At the PBE+D3 level, Sr3As4 in No. 43 (remark: doubtful: it includes the strain energy of another functional's geometry) shows a formation energy per atom of -1.0 eV atom⁻¹. According to SCAN, pyrochlore Sn2Ta2O7 (remark: doubtful: it includes the strain energy of another functional's geometry) has a formation energy per atom of -2.4 eV atom⁻¹. At the DFT (r2SCAN) level, Co3NiSiGe in No. 6 shows a formation energy per atom of -0.2 eV atom⁻¹. According to DFT (PBEsol), Ag2Cu2Al in I4mm has a formation energy per atom of -0.1 eV atom⁻¹. According to DFT (PBE), Si7Ge4Sn3 in No. 8 has a formation energy per atom of 0.1 eV atom⁻¹. According to SevenNet-0 (machine-learned potential), BeZnO2 in No. 122 has a formation energy per atom of -2.1 eV atom⁻¹. At the SCAN level, HfZrTiWSi8 in No. 3 (remark: doubtful: it includes the strain energy of another functional's geometry) shows a formation energy per atom of -0.4 eV atom⁻¹. According to DFT (PBEsol), Sn2SiGeO8 in No. 5 has a formation energy per atom of -1.8 eV atom⁻¹. According to DFT (PBEsol), TiSiO4 in No. 150 has a formation energy per atom of -2.9 eV atom⁻¹. At the DFT (r2SCAN) level, KNaLi6Pb2O8 in No. 1 shows a formation energy per atom of -1.7 eV atom⁻¹. According to DFT-LDA, Pb2SnSeTe2 in P-3m1 has a formation energy per atom of -0.4 eV atom⁻¹. At the revPBE+D3(BJ) level, Ga6P5N in No. 157 (remark: doubtful: it includes the strain energy of another functional's geometry) shows a formation energy per atom of -0.4 eV atom⁻¹.